DFT results

According to rev-vdW-DF2, the band of the Si-H stretch of SiH bonded to B and two Si (one mode per cell) at the reacting site after the step BH3(g) → BH2* + H* (at the two atoms of one dimer (bare Si and bare Ge)) on otherwise H-terminated Si(001)-2×1 (cell area 2.4 nm²) (remark: the product may have lower forms) has a ⟨d⟩ of the stretching bonds of 1.513 Å. According to rev-vdW-DF2, the band of the antisymmetric C-H stretch of CH3 bonded to Si (4 modes per cell) at the reacting site after the step O-H* + O-SiMe2(NMe2)* → (O)2SiMe2* + HNMe2 (earlier: SiMe2(NMe2)2 binds at O-H and loses NMe2 as HNMe2) on amorphous SiO₂ with a surface OH density of 4.1 nm⁻² (cell area 1.5 nm²) (remark: one small patch, and a learned potential made the glass; the product may have lower forms) has a ⟨d⟩ of the stretching bonds of 1.101 Å. According to r2SCAN+rVV10, the band of the N-C stretch of CH3 bonded to N (mixed with the C-C stretch of CH3 bonded to C; skeletal bend at Si bonded to four N; the lower in wavenumber of 2 such; one mode per cell) at the reacting site after the step Hf(NEtMe)4 → Hf(NEtMe)3* + NEtMe* on bare β-Si3N4(0001) (1.5 nm² cell) (remark: the product may have lower forms) has a ⟨d⟩ of the stretching bonds of 1.496 Å, a Cartesian force constant of the bonded pair projected onto the bond axis of 15.1 eV/Å² and a portion of the band attributable to the stated motion of 33 %.